First-principles data

Task: estimate the r2SCAN with HSE06 band edges result for a N dopant on an O site (N<sub>O</sub>) in O9 P2 Ti2 (P-1) (2i site at (0.1, 0.24, 0.21)).
Answer: transition level above valence band (+1/0) 1.31 eV, transition level below conduction band (+1/0) 3.49 eV, transition level above valence band (0/-1) 2.13 eV and transition level below conduction band (0/-1) 2.67 eV

Task: estimate the r2SCAN with HSE06 band edges result for a N dopant on an O site (N<sub>O</sub>) in Ge1 Nb2 O6 (Cc) (Wyck. 4a, frac. coords. 0.06 0.08 0.29).
Answer: transition level above valence band (0/-1) 0.93 eV and transition level below conduction band (0/-1) 1.76 eV

Q: What does r2SCAN with HSE06 band edges give for a N interstitial (N<sub>i</sub>) in C1 Cl1 La1 N2 (P2<sub>1</sub>/m) (host decomposition products as atomic reservoirs) (remark: further charges may be stable)?
A: The formation energy with Fermi level in mid gap is 4.59 eV.

Task: estimate the r²SCAN result for Ga2 S5 Sr2(001) (Pbca) (half a plane of Sr termination above half a plane of Sr and S, from the bulk band edges).
Answer: ionization energy 4.99 eV

Task: estimate the r²SCAN result for a pair of Ga_Ge and Ge_Ga antisite defects in Ga1 Ge1 Mn1 (P4/nmm) (charge: 0).
Answer: energy to exchange two nearby atoms 0.19 eV

Task: estimate the r2SCAN with HSE06 band edges result for a Mn dopant on a Zn site (Mn<sub>Zn</sub>) in Ga1 In1 O4 Zn1 (Cmcm).
Answer: transition level above valence band (+3/+2) 0.10 eV, transition level below conduction band (+3/+2) 2.64 eV, transition level above valence band (+2/+1) 0.72 eV, transition level below conduction band (+2/+1) 2.02 eV, transition level above valence band (+1/0) 1.51 eV and transition level below conduction band (+1/0) 1.23 eV

Task: estimate the r²SCAN result for a chemically disordered alloy of W<sub>0.25</sub>Mo<sub>0.75</sub> (Im-3m).
Answer: mean nearest neighbour distances (W–W) 2.74 Å, mean nearest neighbour distances (W–Mo) 2.73 Å and mean nearest neighbour distances (Mo–Mo) 2.73 Å

Q: What does HSE06 give for N on O's site next to a vacancy of O in Si2N2O (Cmc21)?
A: The transition level above valence band (+2/+1) is 0.84 eV, the transition level below conduction band (+2/+1) is 5.76 eV, the transition level above valence band (+1/0) is 1.87 eV, the transition level below conduction band (+1/0) is 4.74 eV, the transition level above valence band (0/-1) is 2.10 eV and the transition level below conduction band (0/-1) is 4.51 eV.

Task: estimate the r2SCAN with HSE06 band edges result for a S dopant on an As site (S<sub>As</sub>) in As1 Ir1 Sb1 (P2<sub>1</sub>/c) (remark: further charges may be stable).
Answer: transition level above valence band (+1/-1) 0.94 eV and transition level below conduction band (+1/-1) 0.33 eV

Q: What does r²SCAN give for K1 Nd1 O8 W2(110) (C2/m) (O termination above O and KNdO<sub>2</sub>)?
A: The outer atoms move out from slab middle (O) is -0.04 Å.

Q: What does r²SCAN give for the (10-11) surface of Pd3Te2 (R32) (ending in PdTe over Pd)?
A: The work function is 4.72 eV.

Task: estimate the r²SCAN result for B1 Co1(001) (Pnma) (B1 Co1 termination above B1 Co1).
Answer: work function 4.86 eV

Q: What does r²SCAN give for In2 Pd1 Yb1(001) (Cmcm) (In termination above YbPd)?
A: The surface energy is 1.14 J/m2.

Q: What does r²SCAN give for Ge3 Y5(10-10) (P6<sub>3</sub>/mcm) (YGe termination above Y and, on the other side, Y termination above Y and Ge)?
A: The mean surface energy is 1.37 J/m² and the mean tensile surface stress averaged over directions is 0.9 N/m.

Task: estimate the r2SCAN with HSE06 band edges result for Ta on Li's site in LiTa3O8 (C2/c) (remark: further charges may be stable).
Answer: transition level above valence band (+4/+3) 4.10 eV, transition level below conduction band (+4/+3) 0.84 eV, transition level above valence band (+3/+2) 4.19 eV and transition level below conduction band (+3/+2) 0.75 eV

Q: What does r2SCAN+U give for the (0001) surface of CuCoO3 (R-3) (ending in Cu over 3 O)?
A: The tensile surface stress averaged over directions is -0.1 N/m.